CdZrO2Br2 (P4mm) by r2SCAN+rVV10 -> calculated minimum vertical band gap 2.104 eV
ZrV3O8 (C2/m), -2% uniaxial strain along [010] by PBE -> atomic volume 10.7 Å3/atom
SnSiGe (Cm), +1.6% biaxial strain parallel to (100) by HSE06 -> calculated minimum vertical band gap 0.433 eV
Fe₂Ga (Cmmm), at 12 GPa by MS2 -> magnetization M 0.00 Bohr magnetons per atom
CrNiTe₂ (P-3m1), +3% uniaxial deformation along [11-20], cell otherwise fixed by PBE -> density of electronic states g(E) within roughly 0.2 eV on either side of the Fermi level 0.686 states/eV per atom, average band velocity magnitude at EF 3.798 10⁵ m/s, spin polarization ratio near the Fermi energy 31.57 %, highest spin magnetic moment among all atomic sites 2.732 Bohr magnetons, elastic strain energy 7.040 meV/atom, uniaxial stress (tension positive) 3.310 GPa
Sc₂AlN₃ (I-4m2) by vdW-DF-cx -> elastic stiffness c13 140.2 GPa, elastic stiffness c33 204.2 GPa, elastic stiffness c44 70.64 GPa, Poisson's ratio (Hill) 0.351, isotropic aggregate VP 8.264 km s⁻¹, polycrystalline transverse sound velocity 3.955 km s⁻¹
CoSi (Pmmn) by PBE -> density of electronic states g(E) within roughly 0.2 eV on either side of the Fermi level 0.709 states/eV per atom, average band velocity magnitude at EF 2.598 10⁵ m/s, spin polarization ratio near the Fermi energy 13.04 %, highest spin magnetic moment among all atomic sites 0.332 Bohr magnetons
Cd₂SeTe (P-4m2), +3% biaxial strain parallel to (001) by PET-MAD-S 1.6 (machine-learned potential) -> lowest ω_opt(Γ) (< 0 if imaginary) 40.20 cm⁻¹